Calculated properties

## calcite-type aluminum orthoborate
DD-RSH-CAM results
calculated DD-RSH-CAM minimum direct gap minus fundamental gap: 0.11 eV

## InSiTe3 [P-31m]
DD-RSH-CAM with spin-orbit coupling results
calculated DD-RSH-CAM minimum direct gap minus fundamental gap: 0.38 eV

## AgZn2BO4 [Pmn21]
DD-RSH-CAM with spin-orbit coupling results
calculated DD-RSH-CAM minimum direct gap minus fundamental gap: 0.66 eV

## BiIn2AsS6 [Cm]
DD-RSH-CAM with spin-orbit coupling results
calculated DD-RSH-CAM minimum direct gap minus fundamental gap: 0.28 eV

## RbZnBr3 [P21]
DD-RSH-CAM with spin-orbit coupling results
calculated DD-RSH-CAM minimum direct gap minus fundamental gap: 0.00 eV

## Cs2AgVS4 [Fddd]
DD-RSH-CAM with spin-orbit coupling results
calculated DD-RSH-CAM minimum direct gap minus fundamental gap: 0.32 eV

## ilmenite-type MgGeO3 [R-3]
DD-RSH-CAM with spin-orbit coupling results
calculated DD-RSH-CAM minimum direct gap minus fundamental gap: 0.11 eV

## ordered ZnSe0.5S0.5 [I-42d]
DD-RSH-CAM with spin-orbit coupling results
calculated DD-RSH-CAM minimum direct gap minus fundamental gap: 0.00 eV

## SrCd2P2 [P-3m1]
DD-RSH-CAM with spin-orbit coupling results
calculated DD-RSH-CAM minimum direct gap minus fundamental gap: 0.00 eV

## CsAlO2 [Fd-3m]
DD-RSH-CAM with spin-orbit coupling results
calculated DD-RSH-CAM minimum direct gap minus fundamental gap: 0.00 eV

## Mg2ScSbO6 [R3]
DD-RSH-CAM with spin-orbit coupling results
calculated DD-RSH-CAM minimum direct gap minus fundamental gap: 0.04 eV

## cesium potassium antimonide (CsK2Sb) [Fm-3m]
DD-RSH-CAM with spin-orbit coupling results
calculated DD-RSH-CAM minimum direct gap minus fundamental gap: 0.00 eV

## monoclinic InGaO3 [C2/m]
DD-RSH-CAM with spin-orbit coupling results
calculated DD-RSH-CAM minimum direct gap minus fundamental gap: 0.12 eV

## calcium zinc oxysulfide (CaZnOS) [P63mc]
DD-RSH-CAM with spin-orbit coupling results
calculated DD-RSH-CAM minimum direct gap minus fundamental gap: 0.00 eV

## BaMg2O3 [Immm]
DD-RSH-CAM with spin-orbit coupling results
calculated DD-RSH-CAM minimum direct gap minus fundamental gap: 0.18 eV

## strontium indium sulfide (SrIn2S4) [Imma]
DD-RSH-CAM with spin-orbit coupling results
calculated DD-RSH-CAM minimum direct gap minus fundamental gap: 0.00 eV

## In2TeS4 [I4/m]
DD-RSH-CAM with spin-orbit coupling results
calculated DD-RSH-CAM minimum direct gap minus fundamental gap: 0.33 eV

## wurtzite-stannite Cu2HgSiS4
DD-RSH-CAM with spin-orbit coupling results
calculated DD-RSH-CAM minimum direct gap minus fundamental gap: 0.02 eV

## Ag2InGaTe4 [I-4]
DD-RSH-CAM with spin-orbit coupling results
calculated DD-RSH-CAM minimum direct gap minus fundamental gap: 0.00 eV

## orthorhombic Sb2Se3 [Pnma]
DD-RSH-CAM with spin-orbit coupling results
calculated DD-RSH-CAM minimum direct gap minus fundamental gap: 0.02 eV

## ZnSc2O4 [Fd-3m]
DD-RSH-CAM with spin-orbit coupling results
calculated DD-RSH-CAM minimum direct gap minus fundamental gap: 0.00 eV

## Zn3WN4 [Pmn21]
DD-RSH-CAM with spin-orbit coupling results
calculated DD-RSH-CAM minimum direct gap minus fundamental gap: 0.24 eV

## CaGeSe2 [P21/c]
DD-RSH-CAM with spin-orbit coupling results
calculated DD-RSH-CAM minimum direct gap minus fundamental gap: 0.01 eV

## silver tricyanomethanide (AgC4N3) [Ima2]
DD-RSH-CAM with spin-orbit coupling results
calculated DD-RSH-CAM minimum direct gap minus fundamental gap: 0.10 eV